Calculated properties

FeSb3(PO4)6 (R3) / r²SCAN+U / electric field gradient (EFG) Vzz at iron nuclei: -0.49 ×10²¹ V/m² / asymmetry parameter of the electric field gradient at Fe: 0.00
Ni5Ga2Al (Cmmm) / r2SCAN meta-GGA / Im ε_inter at ħω = 0.5 eV: 66 / Im ε_inter at ħω = 0.75 eV: 56 / Im ε_inter at ħω = 1 eV: 43 / Im ε_inter at ħω = 1.25 eV: 41 / Im ε_inter at ħω = 1.5 eV: 32 / Im ε_inter at ħω = 2 eV: 16
YbICl2 (C2/m) / HSE06 hybrid DFT / largest absolute integrated magnetization in any Yb atomic sphere: 0.95 μ_B
Ir3Zn2 (R-3m) / r2SCAN meta-GGA / real part of the dielectric constant at a wavelength of 633 nm: -8.4 / ε″(633 nm): 28